PBE+D3(BJ) run on LiBi7SbInTe14 (Pm) finished: average distance between Bi and its 6 nearest neighbours = 3.151 Å, average distance between Sb and its 6 nearest neighbours = 3.100 Å
PBE+D3(BJ) run on BiBr3 (C2/m) finished: average distance between Bi and its 6 nearest neighbours = 2.887 Å
GGA-PBEsol run on Li2BiNbO6 (C2/m) finished: average distance between Bi and its 6 nearest neighbours = 2.110 Å